According to DFT (r2SCAN), LiAgPb2I6 (R3) has a min. optical phonon freq. at Γ (imag. as negative) of 30.47 cm^-1, an ε∞ (isotropic average) of 5.503 and a n∞ (orientational average) of 2.346. At the hybrid DFT (HSE06) level, scandium orthotantalate (C2/c, #15) shows a calculated energy band gap of 5.44 eV. According to r²SCAN+rVV10, HfTaPt10 (C2/m) (remark: doubtful: it includes the strain energy of another functional's geometry) has an E_form of -0.67 eV per atom. At the r²SCAN+SOC level, HgSnSTe (C2/m, #12) (at the lattice parameters of PbSnSTe) shows a D(E) averaged from about 0.2 eV below to about 0.2 eV above EF of 0.460 states/eV per atom. According to DFT (r2SCAN), Mo3W (Fm-3m) has a min. optical phonon freq. at Γ (imag. as negative) of 174.5 cm^-1. At the r²SCAN+rVV10 level, Mg5CdTe6 (Pm, #6) (remark: doubtful: it includes the strain energy of another functional's geometry) shows an E_form of -0.94 eV per atom. According to HSEsol, Ba4LiZn3Ge4 (I-42m, #121) has a cell volume per atom of 25.9 Å^3/atom. At the WC level, Au3Ga2 (P-3m1) shows a D(E) averaged from about 0.2 eV below to about 0.2 eV above EF of 0.295 states/eV per atom.